First-principles data

Formula  Symmetry  System  Method  Mössbauer quadrupole splitting of gold [mm/s]  Electric field gradient V<sub>zz</sub> at Au [×10²¹ V/m²]  η of the EFG at Au
AuTa<sub>2</sub>S<sub>4</sub> (gold tantalum sulfide)  Imm2  197Au Mössbauer spectrum  DFT-r2SCAN  -4.80  -45.1  0.10